DFT results

According to LDA, K2SnHfTeSe3 [Pm, monoclinic] (remark: doubtful: it includes the strain energy of another functional's geometry) has an energy of mixing ΔE_mix (reference states: K2SnHfSe4 and K2SnHfTe4, both in space group P2/m) of 10.42 meV/atom.